Calculated properties

Calculations on Ge1 S1 Se1 (space group P3m1) with LDA yield a cell volume per atom of 20.0 Å3/atom.
With PBE0@PBE, we obtain for Mo3 O12 W1 (space group Pm) a theoretical direct gap E$_g$,dir of 4.620 eV.
Measurements on GaN (cubic, F-43m) at ambient pressure find a = 4.5 Å. Measurements on GaN (zincblende, F-43m) at ambient pressure find a density of 6.095 g/cm³. Calculations on zinc-blende gallium(III) nitride (space group F$\bar{4}$3m) (under an applied pressure of 2 GPa) with PBEsol yield an a-axis lattice constant of 4.481 angstrom, a mass density of 6.181 g cm⁻³, an average nearest-neighbour interatomic distance of 1.940 angstrom, a smallest first-neighbour distance of gallium of 1.940 angstrom, a distance from gallium to the furthest atom in its first coordination sphere of 1.940 angstrom and a relative change in volume ΔV/V$_0$ of -1.024 %.
Calculations on K2ReF4Cl2 (space group P4/mmm) with PBE yield a spin polarization near the Fermi level of -3.17 % and a largest atomic spin magnetic moment of 2.858 μB.